Q: What does DFT-PBEsol give for AlTaZr (space group P6₃/mmc)?
A: The K0 is 146 GPa.

Task: estimate the rVV10 result for CCl₂La₂ (space group P3̄m1).
Answer: K0 37 GPa

Q: What does MACE-MPA-0 (machine-learned potential) give for TaPt6Sn (space group P4/mmm)?
A: The K0 is 213 GPa.

Q: What does PET-OMat-S (machine-learned potential) give for InPd₃Sn₂ (space group P6̄m2)?
A: The K0 is 98 GPa.

Q: What does MACE-MPA-0 (machine-learned potential) give for CrMg₅Ni₂O₈ (space group P4/mmm)?
A: The K0 is 153 GPa.

Task: estimate the PET-OMat-S (machine-learned potential) result for Fe₂Nb₃V₃ (space group C2/m).
Answer: K0 181 GPa

Q: What does MACE-MPA-0 (machine-learned potential) give for GeRu₃ (space group P6₃/mmc)?
A: The K0 is 273 GPa.

Q: What does SevenNet-0 (machine-learned potential) give for Pd₇Ta (space group I4/mmm)?
A: The K0 is 168 GPa.

Q: What does MACE-MPA-0 (machine-learned potential) give for C₃Sc₂Ti (space group P3̄m1)?
A: The K0 is 159 GPa.

Q: What does PET-OMat-S (machine-learned potential) give for Ga₃InP₂Sb₂ (space group Cc)?
A: The K0 is 52 GPa.

Task: estimate the PET-OMAD-S (machine-learned potential) result for Au₂HgSeSiTe₃ (space group P1).
Answer: K0 22 GPa

Q: What does DFT-r2SCAN give for Cd₄STe₃ (space group R3m)?
A: The K0 is 44 GPa.

Q: What does EAM (force field) give for CoAg6Al (space group P4/mmm)?
A: The K0 is 112 GPa.

Task: estimate the DFT-PBEsol result for CuGa2PSe2 (space group I-4m2).
Answer: K0 75 GPa

Task: estimate the DFT-r2SCAN result for CdHgMg₂Te₄ (space group P3m1).
Answer: K0 39 GPa

Task: estimate the DFT-PBEsol result for MnPd2 (space group Cmcm) (remark: not the ground state).
Answer: K0 165 GPa